{"formula": "Tl2SeCl4", "sg": "P4/mmm", "xc": "HSEsol", "calculated min. direct gap [eV]": 2.76, "calculated energy gap including spin-orbit interaction [eV]": 2.66, "volumetric mass density [g/cm³]": 4.87, "ΔE vs. competing phases [meV atom⁻¹]": 57}
{"formula": "Ag2GaBS4", "sg": "I-4", "xc": "r²SCAN0", "calculated min. direct gap [eV]": 4.01, "volumetric mass density [g/cm³]": 4.72, "ΔE vs. competing phases [meV atom⁻¹]": 23}